formula  symmetry  system  method  remark  result
NbGe<sub>2</sub>  P6<sub>2</sub>22, #180  -  WC  -  electronic density of states near the Fermi level (within about 0.4 eV) 0.357 states/eV per atom
O'3-NaNiO2  C2/m  neutral H interstitial, 36-atom cell  PBEsol  -  maximum change in position of a host atom 0.302 Å
AuBr  P42/ncm  Se substituting for Br, under +1.2% of biaxial strain in the (001) plane, 1 in 16  PBE+D3(BJ)  doubtful: the moment doesn't fit the electron count, so bands are partly filled on this k-mesh  total spin moment per cell 0.778 μB; largest atomic spin magnetic moment 0.280 μB
ordered Sn<sub>0.875</sub>Si<sub>0.125</sub>  P-43m, #215  -  GFN1-xTB (tight binding)  -  mixing energy relative to Si and Sn in the Fd-3m structure 36.31 meV/atom
NbVN2  P3m1  -  MACE-MPA-0 (machine-learned potential)  doubtful: it relaxed to a cell whose proportions differ from the given one's by over 8%  ΔH<sub>f</sub> -0.85 eV/atom
LiF<sub>2</sub>H  R-3m, #166  O<sub>F</sub>, 1 out of 16  HSE06  -  theoretical largest energy gap near the Fermi level 6.172 eV; theoretical occupied-unoccupied gap 2.076 eV; total spin moment per cell 1 μB; largest atomic spin magnetic moment 0.763 μB
Al<sub>2</sub>In<sub>3</sub>P<sub>2</sub>As<sub>3</sub>  R3m, #160  (11-20) face, 4.1 Å thick  HSE06  -  EA 3.38 eV
Sn<sub>3</sub>PbO<sub>4</sub>  Amm2, #38  freestanding sheet, 1 ML  HSE06@PBE  doubtful  VBM depth below vacuum 5.28 eV
AlCuRuCo  I-4m2, #119  -  r²SCAN  -  electronic density of states near the Fermi level (within about 0.4 eV) 0.592 states/eV per atom; spin polarization near E<sub>F</sub> -24.11 %; largest atomic spin magnetic moment 1.818 μB
K<sub>2</sub>S  Fm-3m, #225  (111) face, 8.6 Å thick  LDA  -  theoretical E<sub>gap</sub> 2.40 eV
ordered GaP<sub>0.5</sub>Sb<sub>0.5</sub>  R3m, #160  (11-20) face, 4.1 Å thick  r2SCAN+D3(BJ)-ATM  -  EA 3.65 eV
SnPbS<sub>2</sub>  R-3m, #166  neutral S<sub>i</sub>, cell size N<sub>atoms</sub> = 28  PBE  -  maximum change in position of a host atom 0.954 Å